DFT results

Calculations on the (001) facet of Ta₃Co₂Au₂ (space group No. 139) with DFT-r2SCAN yield a work function of 4.35 eV. Calculations on the (0001) facet of NaNb₃N₄ (space group No. 164) with DFT-r2SCAN yield a work function of 2.19 eV. With DFT-r2SCAN, we obtain for the (321) facet of TiPd₁₂ (space group No. 204) a work function of 4.78 eV. Calculations on the (100) surface of TiTa3S6 (space group Pmma) with r2SCAN+rVV10 yield a work function of 3.09 eV. Calculations on the (11-2) surface of Sc5HfN4 (space group C2/m) with DFT-r2SCAN yield a work function of 2.62 eV. Calculations on the (011) facet of Nb₆O (space group No. 70) with DFT-PBEsol yield a work function of 3.66 eV. Calculations on the (31-1) surface of SrScHf2N4 (space group C2/m) with DFT-r2SCAN yield a work function of 1.57 eV. Calculations on the (01-12) surface of Hf5Al2C3 (space group R-3m) with DFT-r2SCAN yield a work function of 3.79 eV. With DFT-PBEsol, we obtain for the (112̄2) facet of Zr₂Co₃Ga (space group No. 194) (nonmagnetic calculation) a work function of 4.13 eV. With r2SCAN+rVV10, we obtain for the (102) surface of YGeS (space group P4/nmm) a work function of 4.44 eV. With DFT-r2SCAN, we obtain for the (001) surface of TiCuAg2 (space group P4/nmm) a work function of 4.00 eV. With DFT-r2SCAN, we obtain for the (001) facet of Mn₅GaB₂ (space group No. 140) a work function of 4.31 eV. Calculations on the (011) facet of CaRh₃Si₂ (space group No. 74) with DFT-r2SCAN yield a work function of 2.82 eV. With DFT-r2SCAN, we obtain for the (131) surface of TiIr (space group Cmcm) a work function of 4.47 eV. With DFT-r2SCAN, we obtain for the (11-20) surface of W2Co3Si (space group P63/mmc) a work function of 4.49 eV. With DFT-r2SCAN, we obtain for the (010) facet of C49 TiSi₂ (space group No. 63) a work function of 4.18 eV. In experiments on TiSi2 (Fddd), the work function is 3.95 eV.